First-principles data

DFT (PBE) predicts that GaIn3O6 in R3 has an average volume per atom of 12 Å³ per atom.